HSE06 on r2SCAN geometries run on hexagonal gallium nitride [P6₃mc, #186], threading screw dislocation (TSD), screw dislocation, b = [0001], line parallel to b, lowest-energy core configuration found, dipole cell with cores 18 Å apart (remark: not checked against measurements) finished: E/L (core + elastic) = 3.655 eV/Å
HSE06 on r2SCAN geometries run on GaSb [F-43m], 30° Shockley partial, Burgers vector 1/6⟨112⟩, line along ⟨110⟩, glide plane (111), core structure: glide set, with its core atoms paired along the line, dipole array with cores 21 Å apart (remark: not checked against measurements) finished: total energy per unit length of dislocation line, E_core + Eel + ESF, Ga/Sb core average = 0.315 eV/Å
dielectric-dependent r2SCAN hybrid on r2SCAN geometries run on AlP [F-43m], 90° Shockley partial, Burgers vector 1/6⟨112⟩, line along ⟨110⟩, glide plane (111), core structure: glide set, with the single-period reconstruction, dipole array with cores 19 Å apart (remark: not checked against measurements; the cell has little or no gap, so it may not be converged) finished: total energy per unit length of dislocation line, E_core + Eel + ESF, Al/P core average = 0.752 eV/Å
dielectric-dependent r2SCAN hybrid on r2SCAN geometries run on cubic boron arsenide [F4̄3m, #216], sessile Lomer edge dislocation, Burgers vector 1/2⟨110⟩, line along ⟨110⟩, glide plane (001), core structure: 5/7 ring, dipole array with cores 16 Å apart (remark: not checked against measurements; the crystal between the cell's cores is strongly sheared) finished: dislocation line energy (core + elastic), average of the As and B cores = 1.782 eV/Å
dielectric-dependent r2SCAN hybrid on r2SCAN geometries run on cubic silicon [Fd3̄m, #227], perfect 0° (screw) dislocation, Burgers vector 1/2⟨110⟩, line along ⟨110⟩, core structure: glide set, reconstructed with a double period, dipole array with cores 19 Å apart (remark: not checked against measurements) finished: E/L (core + elastic) = 0.952 eV/Å